r2SCAN+rVV10 predicts that MoCl5 adsorbed on a full inhibitor layer of diethyl disulfide (bound by Et2S2 → 2 C2H5S*; 2.8 per nm²), less one molecule per cell, on pristine (100) surface of TiN (in-plane cell area 1.78 nm²) (remark: the adsorbed precursor is ionized, so this holds only at about one per cell) has a minimum Cl(molecule)–Ti(surface) distance of 3.39 Å, a z(Mo, precursor) − z(top heavy atom, undisturbed layer) of 0.8 Å and a net molecular charge in the adsorbed state (Bader partitioning) of -0.88 e.

rev-vdW-DF2//r2SCAN+rVV10 gives the reaction Al(iBu)3 → AlC8H18* + C4H8* + H* (in which further bonds part too; Al(iBu)3 = triisobutylaluminium) on clean Cu(111) surface (in-plane cell area 1.48 nm²) (remark: not checked against measurements; other bonds change too) a ΔE, separated reactants → adsorbed products, annealed surface of -1.48 eV.

r2SCAN+rVV10 gives a full inhibitor layer of octylphosphonic acid (bound by OctPO3H2 + OH* → PC8H17O3* + H* + H2O) on amorphous HfO2 with 6.7 OH per nm² (1.19 nm² cell, 5.0 molecules per nm²) (remark: one patch of a glass that a learned potential made; sensitive to the site; the first product reacted further) a highest occupied state of the slab referenced to the vacuum level of -6.27 eV and a conduction-band edge of the slab with respect to the vacuum level of -1.76 eV.

rev-vdW-DF2//r2SCAN+rVV10 predicts that the reaction O-H* + Cu(dmap)2 → O-Cu(dmap)* + Hdmap (Cu(dmap)2 = bis(1-dimethylamino-2-propoxo)copper) at a full inhibitor layer of (dimethylamino)trimethylsilane (bound by SiMe3(NMe2) + H* → SiC3H9* + C2H7N; 2.8 per nm²), less one molecule per cell, on a-SiO$_2$ with a surface OH coverage of 4.1 per nm² (in-plane cell area 1.45 nm²) (remark: not checked against measurements; one patch of a glass that a learned potential made; the slab has a lower form) has a reaction energy including product desorption, relative to the separated reactants of 0.34 eV.

r2SCAN+rVV10 predicts that the reaction RuCp2 → C10H9Ru* + H* (by C-H scission; RuCp2 = bis(cyclopentadienyl)ruthenium) on Ru(0001), with a full layer of H in fcc hollows (1.01 nm² cell) (remark: this method missed its lab check on barriers) has a ΔE‡ (from the adsorbed state) of 1.44 eV and an energy of the transition state with respect to the separated reactants of 0.81 eV.

transition-state theory on rev-vdW-DF2//r2SCAN+rVV10 predicts that the reaction SiH3(NSi2H6) → SiH3* + NSi2H6* at a full inhibitor layer of butanethiol (bound by BuSH → C4H9S* + ½ H2; 6.1 per nm²), less one molecule per cell, on bare W(110) (1.48 nm² cell, gas at 10 Pa) (remark: not checked against measurements; from a constrained structure, not a true saddle; its electronic state is in doubt; other bonds change too; the inhibitors move aside, over an unknown barrier; the reference layer relaxed to a lower form; the top may be a constrained point on the way into the layer; with estimated vibrations) has a log10 of the net turnover frequency in s⁻¹ at 150 °C, neglecting competing reactions of -7.4, a log10 of the net turnover frequency in s⁻¹ at 250 °C, neglecting competing reactions of -6.0 and a log10 of the net turnover frequency in s⁻¹ at 350 °C, neglecting competing reactions of -5.0.

transition-state theory on optB88-vdW//r2SCAN+rVV10 gives the reaction MoCl5 → MoCl4* + Cl* at a full inhibitor layer of butylphosphonic acid (bound by BuPO3H2 → PC4H10O3* + H*; 2.8 per nm²) on OH-covered wurtzite CoO(0001) (5.7 bridging OH/nm²) as a model for the native oxide on Co (1.40 nm² slab cell, gas phase at 10 Pa) (remark: not checked against measurements; from a constrained structure, not a true saddle; this method nearly closes the oxide's gap; with estimated vibrations) a decadic logarithm of the rate coefficient in s⁻¹ for reaction out of the adsorbed state at 400 °C of 3.5.

r2SCAN+rVV10 predicts that the reaction O-[C3H9Si]* + ZnEt2 → O-ZnEt* + [C3H9Si]Et (ZnEt2 = diethylzinc) at a full inhibitor layer of (dimethylamino)trimethylsilane (bound by SiMe3(NMe2) + H* → SiC3H9* + C2H7N; 2.7 per nm²), less one molecule per cell, on a-Al$_2$O$_3$ with a surface OH coverage of 7.2 per nm² (in-plane cell area 1.11 nm²) (remark: not checked against measurements; one patch of a glass that a learned potential made; the slab has a lower form) has an energy of the transition state with respect to the separated reactants of 1.17 eV, a ΔE‡ (from the adsorbed state) of 2.39 eV, a ΔE, separated reactants → adsorbed products of -0.09 eV and a reaction energy including product desorption, relative to the separated reactants of 0.53 eV.